{"compound": "Mo_4 on α-cristobalite SiO₂(101) with 4.9 F/nm²", "method": "r2SCAN+rVV10", "remark": "this method missed its lab check; reactions weren't searched for, so a lower one may exist", "energy of a form that breaks surface bonds, relative to the lowest intact form [eV]": -0.55}
{"compound": "cluster of 2 Mo atoms on TiN(111) where the next N layer is replaced in full by F", "method": "r2SCAN+rVV10", "remark": "an idealized termination; this method missed its lab check; reactions weren't searched for, so a lower one may exist", "energy of a form that breaks surface bonds, relative to the lowest intact form [eV]": -1.62}
{"compound": "a 5-atom Sn cluster on Si(111), with one H on each top Si atom", "method": "r2SCAN+rVV10", "remark": "this method missed its lab check; reactions weren't searched for, so a lower one may exist", "energy of a form that breaks surface bonds, relative to the lowest intact form [eV]": -0.40}